[r²SCAN+rVV10] amorphous Hf55Si36Ta9 oxide (remark: a learned potential made the glass): harmonic heat capacity (500 K) = 0.411 J/(g K), harmonic heat capacity (600 K) = 0.429 J/(g K)
[r²SCAN+rVV10] a-NbSiLaOx (Nb:Si:La = 63:24:13) (remark: a learned potential made the glass): harmonic heat capacity (500 K) = 0.585 J/(g K), harmonic heat capacity (600 K) = 0.609 J/(g K)
[a learned potential] a-La-Si-Al-O-N (cation ratio La:Si:Al = 51:36:13, N/(N+O) = 0.2): density = 4.857 g/cm³, number density = 68.254 atoms/nm³, mean coordination of the cations = 5.625
[r²SCAN+rVV10] a-Ga–Ge–Se (26 at.% Ga, 12 at.% Ge and 62 at.% Se) (remark: a learned potential made the glass; this method failed its lab check; its conductivities tend to be low): Allen-Feldman thermal conductivity at 300 K = 0.192 W/(m K), thermal diffusivity at 300 K = 0.135 mm²/s